Calculated properties

amorphous In-Ga oxide (In:Ga = 1:1), In atom (neighbours O at 2.05, 2.06, 2.08, 2.22 and 2.23 Å; nearest metal In at 3.29 Å; 2.56 Å from the defect) at interstitial H (charge +1; as a hydroxyl; nearest metals Ga at 2.4 Å, In at 2.6 Å, In at 2.6 Å, In at 2.7 Å and In at 2.9 Å) by LAK on r2SCAN geometries (remark: such values missed their lab check, which had only other elements; a learned potential made the glass) → quadrupole coupling C_Q of ¹¹⁵In 196 MHz, field-gradient asymmetry η 0.56
La,H-codoped t-Hf0.5Zr0.5O2 (P42/nmc) with 6.25% La on the cation sublattice and 3.12% H on the anion sublattice, fully relaxed Hf15Zr15La2O62H2 supercell, one special quasi-random structure by DFT (LDA) (remark: not checked against measurements) → mean optical permittivity 5.41
SrF2(111), reaction Sr* + 2 F* + 2 Hacnac(g) → Sr vacancy + Sr(acnac)2(g) + 2 HF(g) (acnac = 4-iminopent-2-en-2-olate) at a top Sr atom (originally bonded to 7 F), 1.29 nm² cell by RPBE//r2SCAN+rVV10 (remark: r2SCAN+rVV10 missed its lab check on which materials etch) → overall reaction energy per atom removed 5.24 eV
dititanium nitride (space group #136), I at a vacancy trap on the N sublattice, nearest neighbours of I: 8 Ti, 3 N, off-lattice Ti, with vacancy formation, I from the I2 molecule, extracted N to elemental N by DFT-r2SCAN (remark: not checked against measurements) → solution energy (without zero-point energy) 10.15 eV, solution energy (with zero-point energy) 10.18 eV
C-type scandium(III) oxide, F-on-O substitution paired with a Sc vacancy, charge -2, on the Sc site with 6 O at 2.12 Å, atom: F with 3 Sc at 2.11 to 2.24 Å and 2 O at 2.63 to 2.65 Å, part of the defect by HSE06 ΔSCF on r2SCAN geometries (remark: such values missed their lab check, which had only other elements) → core-level F 1s binding-energy shift (relative to F on O's site at charge +1) -1.42 eV
gaseous SnCl2(NMe2)2, name: dichlorobis(dimethylamido)tin by binary-encounter-Bethe (BEB) theory on G0W0 levels//ωB97X-D3(BJ) (remark: this method missed its lab check) → peak total electron-impact ionization cross section 27.3 Å²
amorphous gallium zinc oxide with an atomic Ga:Zn ratio of 1:1, Ga atom (bonded to 4 O; 3.68 Å from the defect) at an O vacancy (charge +2; the missing O was bonded to 2 Ga and 1 Zn; nearest metals Ga at 1.6 Å, Ga at 2.0 Å, Zn at 2.0 Å, Zn at 3.0 Å and Zn at 3.4 Å) by DFT-r2SCAN (remark: such values missed their lab check; a learned potential made the glass; includes a lasting rearrangement of the glass) → quadrupole coupling C_Q of ⁷¹Ga 11.6 MHz, field-gradient asymmetry η 0.79
gaseous Zr(OH), name: hydroxozirconium by binary-encounter-Bethe (BEB) theory on G0W0 levels//ωB97X-D3(BJ) (remark: not checked against measurements) → total electron-impact ionization cross section at 50 eV 9.22 Å², total electron-impact ionization cross section at 70 eV 9.03 Å², total electron-impact ionization cross section at 100 eV 8.37 Å², total electron-impact ionization cross section at 200 eV 6.35 Å², total electron-impact ionization cross section at 500 eV 3.65 Å², total electron-impact ionization cross section at 1000 eV 2.20 Å²